First-principles data

HSE06 hybrid DFT gives Hf2(CN2)N2 (space group P-3m1, no. 164) a HSE06 lattice thermal conductivity in the a direction at 300 K from the phonon BTE of 3.29 W/mK, a lattice thermal conductivity along the b axis at 300 K from the Boltzmann transport equation with HSE06 of 3.29 W/mK, a component of the lattice thermal conductivity tensor along c at 300 K (DFT-HSE06, BTE) of 3.27 W/mK, a thermal-conductivity-weighted median phonon mean free path at 300 K from HSE06 BTE calculations of 7.7 nm, an average isotopically pure lattice thermal conductivity at 300 K (BTE, HSE06) of 3.29 W/mK and a 4-phonon scattering normalised by total scattering for heat-transporting modes at 300 K (phonon Boltzmann equation, HSE06 hybrid DFT) of 23.7 %.
HSE06 hybrid DFT predicts that La3AlO6 (space group Cmc2_1, no. 36) has a HSE06 lattice thermal conductivity in the a direction at 300 K from the phonon BTE of 2.54 W/mK, a lattice thermal conductivity along the b axis at 300 K from the Boltzmann transport equation with HSE06 of 1.87 W/mK, a component of the lattice thermal conductivity tensor along c at 300 K (DFT-HSE06, BTE) of 3.77 W/mK, a thermal-conductivity-weighted median phonon mean free path at 300 K from HSE06 BTE calculations of 31.6 nm, an average isotopically pure lattice thermal conductivity at 300 K (BTE, HSE06) of 2.73 W/mK and a 4-phonon scattering normalised by total scattering for heat-transporting modes at 300 K (phonon Boltzmann equation, HSE06 hybrid DFT) of 7.6 %.